DFT results

In2Ga2AsP3 (R3m); PBE+D3(BJ); ΔH_f: -0.26 eV per atom
GeZnO2 (P-4m2); SevenNet-l3i5 (machine-learned potential); ΔH_f: -0.98 eV per atom
Mn3Co3Ga2 (R-3m); SevenNet-l3i5 (machine-learned potential); ΔH_f: -0.08 eV per atom
Ni5PtGe2Si4 (Pm, No. 6); SCAN (remark: doubtful: it includes the strain energy of another functional's geometry); ΔH_f: -0.40 eV per atom
InGa3Al2N6 (indium gallium aluminum nitride) (P3m1, No. 156); DFT-LDA (remark: doubtful: it includes the strain energy of another functional's geometry); ΔH_f: -0.97 eV per atom
ZrSi2C2Sn (P3m1); DFT-LDA (remark: doubtful: it includes the strain energy of another functional's geometry); ΔH_f: 0.31 eV per atom
AuPdSn2 (P-3m1); r2SCAN+rVV10 (remark: doubtful: it includes the strain energy of another functional's geometry); ΔH_f: -0.36 eV per atom
Ga2Al3BN6 (P3m1); r2SCAN meta-GGA; ΔH_f: -1.06 eV per atom
intermetallic CrFePtNi (Pmm2, No. 25); DFT-LDA (remark: doubtful: it includes the strain energy of another functional's geometry); ΔH_f: -0.08 eV per atom
Nb2Se5 (niobium selenide) (P2/m, No. 10); GGA-PBE; ΔH_f: -0.41 eV per atom
CuAlO2 (copper aluminum oxide) (R3m, No. 160); GGA-PBEsol; ΔH_f: -1.66 eV per atom
intermetallic RuNi6Al (P4/mmm, No. 123); MACE-MPA-0 (machine-learned potential); ΔH_f: -0.15 eV per atom